With binary-encounter-Bethe (BEB) theory on G0W0 levels//ωB97X-D3(BJ), we obtain for gaseous InMe2Et (name: ethyldimethylindium) (remark: this method missed its lab check) a peak total electron-impact ionization cross section of 17.7 Å².
With binary-encounter-Bethe (BEB) theory on G0W0 levels//ωB97X-D3(BJ), we obtain for gaseous S2F10 (name: disulfur decafluoride) (remark: not checked against measurements) a total electron-impact ionization cross section at 200 eV of 15.2 Å², a total electron-impact ionization cross section at 500 eV of 10.2 Å² and a total electron-impact ionization cross section at 1000 eV of 6.56 Å².
With RPBE on rescaled r2SCAN geometries, we obtain for cleavage through a sheet of W on Rh sites in the (111) plane of Rh (space group Fm-3m) (4.0 W per nm² or 1 per 4 primitive cells of the plane, neutral cell, cut between atomic planes 2.19 Å apart) (remark: not checked against measurements; may be of another magnetic state) a relaxed work of separation (both faces together) of 4.04 J/m².
Calculations on the aqueous oxidation of the Si-Si bond of SiH(OSiH3)2-SiH3 (a cluster model of silicon's native oxide) by peracetic acid with HF (3 further explicit waters, etchant at 1 mol/L, its parts already together, multistep oxidation) with LC-ωPBE-D3(BJ)/SMD//B3LYP-D4 (remark: this method missed its lab check) yield a Gibbs energy of the reactant complex relative to the separated reactants (25 °C) of 28.7 kJ/mol, a Gibbs energy of the first transition state relative to the separated reactants (Si-O forms and 3 H transfers, 25 °C) of 69.7 kJ/mol, a Gibbs energy of the intermediate relative to the separated reactants (adduct, 25 °C) of 64.7 kJ/mol, a Gibbs energy of the second transition state relative to the separated reactants (Si-O forms, Si-Si breaks, O-O breaks and H transfer, 25 °C) of 109.9 kJ/mol and a Gibbs energy of the product complex relative to the separated reactants (25 °C) of -526.5 kJ/mol.
With ωB97X-D3(BJ), we obtain for the transition state of the gas-phase reaction Ru(cyclo[CHCHCHCHN])(EtCp) + SiH(OSiH3)3 → RuH(cyclo[CHCHCHCHN]) + Si(OSiH3)3(cyclo[C(CH2CH3)CHCHCHCH]) (singlet path, step 1 of 2; second reactant: a molecular model of a hydride; surface modeled: silica) a Ru-C distance (bond that the reaction breaks) of 2.10 Å, a Ru-C Mayer bond order (bond that the reaction breaks) of 2.80, a Si-H distance (bond that the reaction breaks) of 1.49 Å, a Si-H Mayer bond order (bond that the reaction breaks) of 0.77, a Ru-H distance (bond that the reaction forms) of 1.96 Å and a Ru-H Mayer bond order (bond that the reaction forms) of 0.19.
With DD-RSH-CAM, we obtain for Au replacing Mo in 2H-MoTe2 (space group P6_3/mmc) (remark: this charge state isn't settled) a distance from the Au atom to its nearest neighbour, Te (charge +1) of 2.66 Å, a displacement of the Au atom from the lattice site (charge +1) of 0.66 Å, a distance from the Au atom to its nearest neighbour, Te (charge 0) of 2.66 Å, a displacement of the Au atom from the lattice site (charge 0) of 0.68 Å, a distance from the Au atom to its nearest neighbour, Te (charge -1) of 2.65 Å and a displacement of the Au atom from the lattice site (charge -1) of 0.73 Å.
Calculations on the reaction Zr(NMe2)4 → Zr(NMe2)3* + NMe2* (dissociative adsorption) on bare ZrO2(-111) in the monoclinic phase (1.33 nm² cell) with HSE06-D3(BJ)//r2SCAN+rVV10 yield a calculated gap of the thin slab with its surface states (before the step) of 5.25 eV, a highest occupied level of the slab (before the step, relative to vacuum) of -7.57 eV and a lowest unoccupied level of the slab (before the step, relative to vacuum) of -2.32 eV.
Calculations on Be on Ga's site next to Zr on Ga's site in beta-Ga2O3 (space group C2/m) (charge +1, spin 1/2, on the Ga site with 4 O at a mean 1.84 Å and the Ga site with 6 O at a mean 2.00 Å, about C1 symmetry, nucleus: Ga with 6 O at 1.91 to 2.11 Å, 2.11 Å from the atom with the most spin) with PBEsol on HSE06 geometries (remark: the isotropic part lacks core polarization) yield an isotropic ⁶⁹Ga hyperfine coupling a of -49.6 MHz and an axial ⁶⁹Ga hyperfine coupling b (A∥ = a + 2b) of -0.91 MHz.
Calculations on Tl-doped Si3Ge (P-4m2, 3.12% of Ge sites substituted, 3.8×10²⁰ cm⁻³) (ordered alloy, periodic array of neutral dopants, at the undoped r2SCAN lattice, no spin-orbit coupling) with HSE06 on r2SCAN geometries (remark: not checked against measurements) yield a spectral weight kept by the unfolded band (at the Fermi surface) of 67 %, a share of the band on Tl (at the Fermi surface) of 9.2 % and a share of the band on the replaced atom before doping (at the Fermi surface) of 1.1 %.
Calculations on polar orthorhombic (Pca21) Hf0.5Zr0.5O2 with Sr on 6.25% of the cation sites and compensating vacancies on 3.12% of the O sites ((111) film at +2% biaxial strain, one quasi-random Hf15Zr15Sr2O62 cell, uniform polarization reversal with oxygen crossing the cation planes, through Pbcm) with r2SCAN+rVV10 (remark: not checked against measurements) yield a switching barrier of 140.5 meV per formula unit, an energy of the reversed state relative to the start, with the dopants left in place of 1.1 meV per formula unit, a spontaneous polarization (half the charge switched along c) of 66.2 μC/cm² and a spontaneous polarization (normal to the film) of 37.5 μC/cm².
Calculations on an O interstitial near where Al2SiO5 meets the (0001) face of GaN (1.3 Å into the amorphous Al2SiO5 from interface 2, the N face, (000-1), of GaN against Al2SiO5, bonded to 2 Al + 1 Si at charge +2, bonded to 3 Al at charge -2) with HSE (remark: one site in one model; a metastable level; the defect moves or rebonds away from this site; its depth differs with its charge; this method missed its lab check) yield a transition level above valence band of GaN (0/-1) of 2.75 eV, a transition level below conduction band of GaN (0/-1) of 0.46 eV, a transition level above valence band of amorphous Al2SiO5 (0/-1) of 3.68 eV and a transition level below conduction band of amorphous Al2SiO5 (0/-1) of 2.04 eV.
Calculations on zinc blende ZnO with Ga on 12.5% of the cation sites and compensating vacancies on 6.25% of the cation sites (stress-free, one quasi-random Zn39Ga6O48 cell) with HSE06 on r2SCAN+rVV10 geometries (remark: this method missed its lab check) yield a calculated band gap (counting any defect levels) of 2.33 eV.
With DFT-LDA, we obtain for tetragonal (P42/nmc) HfO2 with Si on 6.25% of the cation sites and Sn on 6.25% of the cation sites (stress-free, one quasi-random Hf28Si2Sn2O64 cell) (remark: not checked against measurements; the tetragonal cell is distorted, and is tetragonal only on average) a shortest edge of the pseudocubic cell of 4.990 Å, a middle edge of the pseudocubic cell of 4.994 Å and a longest edge of the pseudocubic cell of 5.165 Å.
Calculations on polar orthorhombic (Pca21) Hf0.5Zr0.5O2 with Ba on 3.12% of the cation sites and compensating vacancies on 1.56% of the O sites (clamped to the polar phase's (111) plane at -3% biaxial strain, in its own lowest orientation, one quasi-random Zr16Hf15BaO63 cell) with HSE06 on r2SCAN+rVV10 geometries (remark: not checked against measurements) yield a highest filled level relative to the polar Pca21 film's (aligned at the anions) of 0.00 eV and a lowest empty level relative to the polar Pca21 film's (aligned at the anions) of 0.00 eV.
With r²SCAN, we obtain for dissolved Fe in Ta4N5 (space group I4/m) (rich limits set by the pure elements or spontaneous vacancies, ignoring other compounds) (remark: not checked against measurements; this route is in doubt) an equilibrium activation energy of diffusion as an interstitial, from its most stable site (Ta-rich) of 5.50 eV and an equilibrium activation energy of diffusion as an interstitial, from its most stable site (N-rich) of 6.29 eV.
With B2GP-PLYP-D3(BJ)//ωB97X-D3(BJ), we obtain for gaseous Co(SiH3)(CO)3 (name: tricarbonyl(silyl)cobalt) (remark: not checked against measurements; the double hybrid and the other functionals disagree; spin-contaminated) an adiabatic ionization energy (the cation is rearranged) of 9.20 eV, an adiabatic electron affinity (the anion is rearranged) of 0.61 eV and an anion vertical detachment energy (the anion is rearranged) of 1.45 eV.
With HSE, we obtain for C_i near the a-HfO2/a-In3GaZn2O8 interface (0.9 Å into the amorphous In3GaZn2O8 from interface 2, bonded to 3 O at charge +4, bonded to 1 In + 2 O at charge +2) (remark: one site in one model; this method missed its lab check) an isotropic C-13 hyperfine coupling of the atom with the most spin (charge state +3) of 310.5 MHz.
Calculations on the reaction CH3Br* → CH3* + Br* on Si-terminated ZrSi2(021) (axes c < a < b) with rev-vdW-DF2 yield a C-Br distance in the transition state (breaking bond) of 2.67 Å, a magnitude of the transition state's imaginary frequency (rigid slab) of 240 cm-1, a net Bader charge on the adsorbate in the transition state of -0.54 e and a zero-point correction to the forward barrier of -0.09 eV.
With r2SCAN+rVV10, we obtain for a top La atom (originally bonded to 8 Cl) carrying 2 OCH3 (the surface has 2 Cl fewer) on (10-10) LaCl3 surface (1.96 nm² cell) a Bader charge of the La atom of 2.17 e, a total Bader charge of the ligands of -1.39 e, an outward displacement of the La atom of -0.10 Å, a length of the La atom's shortest bond to the surface of 2.88 Å and a number of the La atom's remaining bonds to the surface of 6.
Calculations on a C atom (bonded to 3 H and Ga; one of 3 alike) of intact adsorbed GaMe3 on α-quartz SiO2(10-10) bearing 7.6 vicinal Si-OH per nm² (coverage 0.76 per nm²) with HSE06 ΔSCF on r2SCAN+rVV10 geometries (remark: not checked against measurements) yield a core-level C 1s binding-energy shift (relative to C bonded to 3 H and Ga in gaseous GaMe3) of -0.62 eV.
Calculations on an N atom (bonded to 1 N at 1.61 Å and 2 Si at 1.69 to 1.78 Å; 0.0 Å from the defect's centre; 3.6 Å into the amorphous Si3N4 from the interface at the Ga face (0001) of GaN) at an N dangling bond (backed by two Si) (charge +1; 3.6 Å into the amorphous Si3N4 from the interface at the Ga face (0001) of GaN) in a stack of Si3N4 on polar-face GaN with PBEsol ΔSCF on HSE06 geometries (remark: atoms' shifts narrowly missed their lab check; one small model of the interface) yield a core-level N 1s binding-energy shift (relative to the same atom without the defect) of 1.09 eV, an initial-state part of the N 1s shift (relative to the same atom without the defect) of 1.96 eV and a final-state (screening) part of the N 1s shift (relative to the same atom without the defect) of -0.87 eV.
Calculations on substitutional Cl on the O site in amorphous In-Ga-O (In:Ga = 3:1) (mean over sites) with DD-PBE0 (remark: a learned potential made the glass; not checked against measurements; some sites trap no further electrons; some of its traps are shallow in r2SCAN, and may ionise in a larger cell) yield a transition level below conduction band (+1/-1) of -0.58 eV.
Calculations on the CH3CHCHC adsorbate on Ir(100) with RPBE//rev-vdW-DF2 (remark: the same calculation in rev-vdW-DF2 missed its lab check) yield a formation energy (against CH4(g) and H2(g)) of 3.97 eV.
With binary-encounter-Bethe (BEB) theory on Hartree-Fock orbitals with an ωB97M-V threshold, we obtain for gaseous BMe2(tBu) (name: (tert-butyl)dimethylborane) (remark: not checked against measurements) an electron energy at the peak of the ionization cross section of 74 eV.